{"compound": "2H-MoS2", "space_group": "P63/mmc", "system": "defect pair of a substitutional W impurity at the Mo site and a vacant S site (W_Mo–Va_S), 2H polytype, at the measured lattice, charge 0, atom: Mo with 5 S at 2.37 to 2.39 Å and 1 W at 3.06 Å, 2.4 Å from the defect", "method": "HSE06 ΔSCF on r2SCAN geometries", "remark": "such values missed their lab check, which had only other elements", "Mo 3d binding energy shift with respect to the pristine bulk [eV]": -0.11}
{"compound": "monoclinic HfO2(010) with molybdenum(110) top and bottom electrodes", "system": "Mo atom (bonded to 1 H at 1.78 Å and 10 Mo at 2.69 to 3.15 Å; bonded to the added H; in the electrode's outer plane) at H on O's site (1.8 Å into the monoclinic HfO2(010) from the electrode's outer plane) in a stack", "method": "PBEsol ΔSCF on r2SCAN geometries", "remark": "atoms' shifts narrowly missed their lab check; one small model of the interface; atoms move off their sites", "Mo 3d core-level shift relative to the same atom in the defect-free structure [eV]": 0.12, "Mo 3d initial-state shift referenced to the same atom without the defect [eV]": 0.10, "core-hole screening contribution to the Mo 3d shift with respect to the same atom in the absence of the defect [eV]": 0.02}